formula; space group; case; theory; remark; result
bare (0001) face of ruthenium; -; "reaction Hf(NMe2)4 → C8H23HfN4* + H* (by C-H scission; Hf(NMe2)4 = tetrakis(dimethylamido)hafnium) at a full inhibitor layer of pivalic acid (bound by tBuCOOH → C5H9O2* + ½ H2; 3.8 per nm²), 1.57 nm² cell, gas at 10 Pa"; transition-state theory on optB88-vdW//r²SCAN+rVV10; "not checked against measurements; with estimated vibrations"; "Arrhenius activation energy referenced to the adsorbed state at 250 °C 1.40 eV; log10(k/s⁻¹) from the adsorbed state at 250 °C -4.9; log10(k_rev/s⁻¹) at 250 °C 7.6; log10 of the reactive sticking coefficient at 250 °C -16.7"
one Nb atom on unsupported monolayer h-BN with a hole formed by removing one N and its three neighbours, its 6 rim atoms replaced with O; -; -; RPBE on r²SCAN+rVV10 geometries; "not checked against measurements; the top is a crossing of two electronic states; assumes that the spin changes freely"; activation energy for penetration of the sheet from the site where it lands 0.68 eV
electron-induced ion-pair dissociation of gaseous MnBr(CO) into CO⁺ and MnBr⁻; -; -; r²SCAN-D4//ωB97X-D3(BJ); not checked against measurements; thermodynamic threshold energy at 0 K 13.62 eV
aqueous half-reaction [RuF4(H2O)2] + e⁻ ⇌ [RuF4(H2O)2]⁻; -; -; r²SCAN-D4/SMD//B3LYP-D4 with no outer waters and a literature proton hydration energy; "the same calculation in ωB97M-V/SMD missed its lab check; the method's mean absolute error on like measurements is 0.26 V"; standard reduction potential vs. SHE 0.06 V
the reactant complex of the gas-phase oxidative addition Ni(CO)3 + NH3 → NiH(NH2)(CO)3; -; singlet; r²SCAN-D4//ωB97X-D3(BJ); not checked against measurements; relative enthalpy at 298 K (vs. separated reactants) -76.2 kJ mol⁻¹
Se + Sn system (two neutral atoms in free space); -; lowest electronic state found, classical scattering by the repulsive part of the potential, Se striking Sn at rest, by laboratory energy; scalar-relativistic r²SCAN; not checked against measurements; "cross-section for nuclear stopping at an energy of 167 eV 381 eV Å²; cross-section for nuclear stopping at an energy of 500 eV 730 eV Å²; cross-section for nuclear stopping at an energy of 1665 eV 1370 eV Å²; cross-section for nuclear stopping at an energy of 4996 eV 2140 eV Å²"
gas-phase bond fission of WF4 yielding WF3 + F; -; -; B2GP-PLYP-D3(BJ)//ωB97X-D3(BJ); "not checked against measurements; a ground state's spin is unsure"; bond dissociation energy (BDE) at 0 K 5.47 eV
4H-SiC; P63mc; P on Si's site next to a vacancy of Si, 4H polytype, charge 0, spin 3/2, on the hexagonal site of Si and the quasi-cubic site of Si, about Cs symmetry, nucleus: Si with 4 C at 1.84 to 1.90 Å, 3.71 Å from the atom with the most spin, mean of 2 alike; DD-PBE0 on HSE06 geometries; the isotropic part lacks core polarization; "isotropic hyperfine interaction with the ²⁹Si nucleus 8.86 MHz; anisotropic part b of the silicon-29 hyperfine interaction (where A∥ = a + 2b) -0.24 MHz"
hydroxylated m-ZrO2(-111) with 4.5 bridging OH/nm²; -; bis(cyclopentadienyl)dimethylhafnium adsorbed, 1.33 nm² cell; transition-state theory on optB88-vdW//r²SCAN+rVV10; "not checked against measurements; includes a rearrangement of the surface"; "Arrhenius activation energy of molecular desorption at 250 °C 1.01 eV; log10(k_des/s⁻¹) for molecular desorption at 150 °C 5.9; log10(k_des/s⁻¹) for molecular desorption at 250 °C 8.3; log10(k_des/s⁻¹) for molecular desorption at 350 °C 9.8; log10(k_des/s⁻¹) for molecular desorption at 450 °C 10.9"
the reaction W(CO)6* → W(CO)5* + CO* on W(110); -; -; harmonic transition-state theory on RPBE//rev-vdW-DF2; "the path may rise further; only an estimate, as no saddle converged"; "log10 of the reverse rate coefficient in s⁻¹ per surface site at 300 °C, for unit coverages of the reacting species -28.9; log10 of the reaction probability per gas-surface collision at 300 °C -17.5"
electron-induced ion-pair dissociation of gaseous SnF2(NH2)2 into NH2⁺ and SnF2(NH2)⁻; -; -; B2GP-PLYP-D3(BJ)//ωB97X-D3(BJ); not checked against measurements; thermodynamic threshold energy at 0 K 10.88 eV
surface reaction Al(C2H5)* + H* = Al* + C2H6* on the Al/Co-terminated (110) facet of CoAl; -; -; harmonic transition-state theory on r²SCAN+rVV10//rev-vdW-DF2; "the same calculation in rev-vdW-DF2 missed its lab check on barriers; the slab's lower magnetic state isn't used"; "lg(k_f/s⁻¹) at 200 °C, site-normalised, unit coverages -8.0; lg(k_f/s⁻¹) at 300 °C, site-normalised, unit coverages -4.4; lg(k_f/s⁻¹) at 400 °C, site-normalised, unit coverages -1.8; log10 of the reverse rate coefficient in s⁻¹ per surface site at 300 °C, for unit coverages of the reacting species 4.7"
amorphous indium gallium zinc oxide with an atomic ratio of In:Ga:Zn = 2:3:1; -; O vacancy (charge +1); HSE06 on r²SCAN geometries; "not checked against measurements; a learned potential made the glass; such forms are almost never the stable ones; some sites may ionize in a larger cell; some sites aren't minima in HSE06"; "total In, Ga and H hyperfine broadening of the ESR signal (1σ), average of 26 sites 239.8 mT; SD of the complete ESR hyperfine pattern from In, Ga and H (minimum of 26 sites) 9.3 mT; second-moment width √M_2 of the whole EPR spectrum from In, Ga and H hyperfine couplings (highest of 26 sites) 720.9 mT; 1σ spread over 26 sites in the rms width of the full EPR spectrum due to In, Ga and H hyperfine splittings 218.4 mT"
a-Al2O3 on a-InGa3Zn2O8; -; "Zn atom (bonded to 3 O at 1.92 to 2.12 Å and 1 Cl at 2.36 Å; bonded to the added Cl; 0.2 Å into the amorphous InGa3Zn2O8 from the interface) at an O vacancy with added Cl (charge +1; 0.8 Å into the amorphous InGa3Zn2O8 from the interface) in a stack"; HSE06 ΔSCF; "atoms' shifts narrowly missed their lab check; one small model of the interface"; ΔE_B(Zn 2p) referenced to the average line position inside the a-InGa3Zn2O8 layer without the defect 1.30 eV
scission of surface-bound Mo(CO)2 into surface-bound Mo(CO) and CO on Mo(111); -; -; optB88-vdW//rev-vdW-DF2; this method puts whole depositions too far uphill; reaction energy with each species adsorbed separately 0.12 eV
GaAl7N8; Cm; Na on Ga's site, an ordered alloy; r²SCAN with HSE06 band edges + a polaron self-interaction correction; such peaks were too low in GaN; emission peak energy for radiative electron capture in charge state -1 2.34 eV